orthorhombic vanadium niobium oxide VNbO₄ in Cmmm, ferromagnetic (010) planes stacked antiferromagnetically by r2SCAN (remark: doubtful: it includes the strain energy of another functional's geometry) => energy relative to the ferromagnetically initialized configuration 28.74 meV per V atom
tetragonal hafnium vanadium nitride HfVN₂ in P4/mmm, spin polarization neglected by PBE (remark: doubtful: it includes the strain energy of another functional's geometry) => energy relative to the ferromagnetically initialized configuration 43.71 meV per V atom
hexagonal niobium tungsten vanadium sulfide NbWV₂S₈ in P6̄m2, ferromagnetic (0001) planes stacked antiferromagnetically by LDA (remark: doubtful: it includes the strain energy of another functional's geometry) => energy relative to the ferromagnetically initialized configuration 0.01 meV per V atom
tetragonal VPbO₃, ferromagnetic (110) planes stacked antiferromagnetically by optB86b-vdW (remark: doubtful: it includes the strain energy of another functional's geometry) => energy relative to the ferromagnetically initialized configuration -17.15 meV per V atom